Computed values

We ran rev-vdW-DF2 on the reaction H2* → 2 H* on Ru(0001) precovered with 1.3 (EtCp) per nm² (1.59 nm² cell) (remark: this method missed its lab check on clean surfaces' barriers; an adsorbed state may be short-lived) and found that its reaction barrier measured from the adsorbed reactant is 0.05 eV.

We ran r²SCAN ΔSCF on r²SCAN+rVV10 geometries on a surface Hf atom (bonded to 4 F and 4 O; 2.2 Å below the adsorbate-free surface's top heavy atom) beside intact adsorbed EtSH on fluorinated monoclinic HfO2(-111), with 18.3 F per nm² (coverage 0.76 per nm²) (remark: its lab check passed, but had no case like this; the surface is metastable, as it has a lower form; a bond of the surface opens; less sure for a transition metal in a compound) and found that its hafnium 4f7/2 core-electron binding energy shift (ΔCEBE) from the same level in the substrate is 0.97 eV, its initial-state component of the Hf 4f7/2 binding energy shift with respect to the substrate line is 0.65 eV and its final-state contribution to the Hf 4f7/2 core-level shift relative to the substrate peak is 0.32 eV.

When a free-standing 1.78 nm thick (111) film of Ir (Fm-3m) (8 atomic layers, with 7.8 N atoms/nm² adsorbed in an ordered layer on the top face) is calculated with PBEsol on rescaled r²SCAN geometries, the N(EF) per atom of the conductor is 1.02 states/(eV atom).

We ran r²SCAN on r²SCAN+rVV10 geometries on a C atom (in CH3; bonded to 3 H, and to Si of the surface) of reacted AlMeCl2 (split into AlCl2 (on Ni and Si) and CH3 (on Si)) on NiSi(010) (clean surface, Pnma indexing, b = shortest axis) (coverage 0.89 per nm²) (remark: the thin slab distorts; the surface is metastable, as it has a lower form; other products may be lower) and found that its C Bader charge (ground state) is -0.75 e, its Bader charge on C in the core-hole state, including the charge of the hole is -1.38 e and its Bader electrons gained by the adsorbate upon core-hole creation (overestimates the charge transfer) is 0.44.

We ran r²SCAN on an In atom (bonded to 5 O; 3.82 Å from the defect) at interstitial H (charge +1; as a hydroxyl; nearest metals Zn at 2.3 Å, Zn at 2.3 Å, Zn at 2.5 Å, In at 2.6 Å and Ga at 2.9 Å) in am-InGaZnO₄ (remark: such values missed their lab check, which had only other elements; a learned potential made the glass) and found that its ¹¹⁵In C_Q is -187 MHz and its EFG asymmetry parameter η is 0.50.

We ran scalar-relativistic r²SCAN on an isolated neutral Si–Bi atom pair (lowest electronic state found, relative to the separate atoms) (remark: not checked against measurements) and found that its interaction potential at an internuclear distance of 0.25 Å is 10799.8 eV, its interaction potential at an internuclear distance of 0.3 Å is 6952.0 eV, its interaction potential at an internuclear distance of 0.35 Å is 4707.4 eV, its interaction potential at an internuclear distance of 0.4 Å is 3295.1 eV, its interaction potential at an internuclear distance of 0.45 Å is 2357.0 eV and its interaction potential at an internuclear distance of 0.5 Å is 1722.5 eV.

When an isolated Nb⁰–Nb⁰ atom pair (lowest electronic state found, spin-unrestricted) is calculated with scalar-relativistic r²SCAN, the twice the total spin projection (2S_z) at 0.3 Å is 0.00, the twice the total spin projection (2S_z) at 0.35 Å is 2, the twice the total spin projection (2S_z) at 0.4 Å is 2, the twice the total spin projection (2S_z) at 0.6 Å is 0.00, the twice the total spin projection (2S_z) at 0.7 Å is 0.00 and the twice the total spin projection (2S_z) at 0.8 Å is 0.00.

When Co/Si-terminated CoSi(100) with adsorbed CH₃NHCCH₂ is calculated with optB88-vdW//rev-vdW-DF2 (remark: the same calculation in rev-vdW-DF2 missed its lab check), the formation energy taking CH₄(g), NH₃(g) and H₂(g) as reference states is 2.46 eV.